When a Ga atom (bonded to 4 O; to 5 O without the defect; 3.78 Å from the defect) at an O vacancy holding one H (charge -1; as H on metal; the missing O was bonded to 3 Ga and 1 Zn; nearest metals Ga at 1.6 Å, Ga at 1.7 Å, Ga at 2.3 Å, Zn at 2.6 Å and Ga at 3.4 Å) in a-GaZnO (Ga:Zn = 5:1) is calculated with HSE06 on r2SCAN geometries (remark: such values missed their lab check; a learned potential made the glass; metals trap two of the electrons), the quadrupole coupling C_Q of ⁷¹Ga is -21.6 MHz.

We ran LAK on r2SCAN geometries on a Ga atom (bonded to 4 O at 1.81 to 1.87 Å) in amorphous In-Ga oxide (In:Ga = 1:5) (defect-free, quenched sample 8) (remark: such values missed their lab check; a learned potential made the glass) and found that its quadrupole coupling C_Q of ⁷¹Ga is 15.2 MHz.

When a Ga atom (bonded to 4 O; 2.40 Å from the defect) at interstitial H (charge -1; as H on metal; nearest metals In at 1.8 Å, In at 2.0 Å, Ga at 2.4 Å, Ga at 3.3 Å and Ga at 3.6 Å) in amorphous In-Ga oxide (In:Ga = 2:1) is calculated with HSE06 on r2SCAN geometries (remark: such values missed their lab check; a learned potential made the glass; usually not the lowest form at this charge), the quadrupole coupling C_Q of ⁷¹Ga is -8.8 MHz.

When a Ga atom (bonded to 4 O at 1.82 to 1.88 Å) (the 3rd highest in coupling of 4 such) in amorphous Ga-Zn oxide (Ga:Zn = 2:1) (defect-free, quenched sample 3) is calculated with r2SCAN with semicore states (remark: such values missed their lab check; a learned potential made the glass), the quadrupole coupling C_Q of ⁷¹Ga is -14.0 MHz.

When a Ga atom (bonded to 4 O at 1.82 to 1.93 Å) in amorphous Ga2O3 (defect-free, quenched sample 6) is calculated with r2SCAN with semicore states (remark: such values missed their lab check; a learned potential made the glass), the quadrupole coupling C_Q of ⁷¹Ga is -21.2 MHz.

We ran HSE06 on r2SCAN geometries on a Ga atom (bonded to 5 O; 2.87 Å from the defect) at an O vacancy holding two H (charge 0; as two H on metals; the missing O was bonded to 1 In, 1 Ga and 1 Zn; nearest metals Zn at 2.1 Å, Ga at 2.2 Å, In at 2.6 Å, Ga at 2.8 Å and Zn at 3.1 Å) in amorphous phase of In-Ga-Zn-O with 1:4:1 cation stoichiometry (remark: such values missed their lab check; a learned potential made the glass) and found that its quadrupole coupling C_Q of ⁷¹Ga is 23.8 MHz.

When a Ga atom (bonded to 4 O; 3.73 Å from the defect) at an O vacancy holding one H (charge +1; as H on metal; the missing O was bonded to 1 In and 2 Ga; nearest metals Ga at 1.8 Å, Ga at 1.9 Å, In at 2.1 Å, Ga at 3.0 Å and Ga at 3.3 Å) in amorphous In-Ga oxide (In:Ga = 1:2) is calculated with LAK on r2SCAN geometries (remark: such values missed their lab check; a learned potential made the glass), the quadrupole coupling C_Q of ⁷¹Ga is 23.8 MHz.

We ran r2SCAN on a Ga atom (bonded to 5 O; 3.98 Å from the defect) at an O vacancy with two H 2.2 and 4.7 Å away (charge +2; as one H on metal and a hydroxyl; the missing O was bonded to 2 In, 1 Ga and 1 Zn; the metals nearest to the vacant site are Zn at 2.0 Å, Ga at 2.1 Å, In at 2.5 Å, In at 2.9 Å and Ga at 3.2 Å) in amorphous phase of In-Ga-Zn-O with 1:2:1 cation stoichiometry (remark: such values missed their lab check; a learned potential made the glass) and found that its quadrupole coupling C_Q of ⁷¹Ga is 14.7 MHz and its field-gradient asymmetry η is 0.70.

When a Ga atom (bonded to 4 O; 3.98 Å from the defect) at an O vacancy (charge 0; the missing O was bonded to 2 In and 2 Ga; nearest metals Ga at 1.6 Å, In at 2.0 Å, In at 2.2 Å, Ga at 2.2 Å and Zn at 3.5 Å) in amorphous phase of In-Ga-Zn-O with 2:3:1 cation stoichiometry is calculated with HSE06 on r2SCAN geometries (remark: such values missed their lab check; a learned potential made the glass), the quadrupole coupling C_Q of ⁷¹Ga is 20.2 MHz.

We ran r2SCAN on a Ga atom (bonded to 4 O; 3.96 Å from the defect) at an O vacancy (charge +2; the missing O was bonded to 1 In and 2 Ga; nearest metals Ga at 2.1 Å, In at 2.3 Å, Ga at 2.4 Å, Ga at 3.0 Å and In at 3.5 Å) in a-InGaO (In:Ga = 1:1) (remark: such values missed their lab check; a learned potential made the glass) and found that its quadrupole coupling C_Q of ⁷¹Ga is -16.9 MHz and its field-gradient asymmetry η is 0.48.

When a Ga atom (bonded to 4 O at 1.82 to 1.86 Å) (the higher in coupling of 2 such) in amorphous phase of In-Ga-Zn-O with 1:3:6 cation stoichiometry (pristine structure from quench run 7) is calculated with r2SCAN with semicore states (remark: such values missed their lab check; a learned potential made the glass), the quadrupole coupling C_Q of ⁷¹Ga is 12.7 MHz.

When a Ga atom (bonded to 4 O; 2.30 Å from the defect) at interstitial H (charge -1; as a hydroxyl; nearest metals Ga at 2.3 Å, Zn at 2.6 Å, Ga at 2.6 Å, In at 2.8 Å and In at 2.8 Å) in amorphous phase of In-Ga-Zn-O with 2:1:3 cation stoichiometry is calculated with r2SCAN (remark: such values missed their lab check; a learned potential made the glass; metals trap two of the electrons, and in HSE06 such forms are almost never as stable as charge +1; includes a lasting rearrangement of the glass), the quadrupole coupling C_Q of ⁷¹Ga is -6.6 MHz and the field-gradient asymmetry η is 0.54.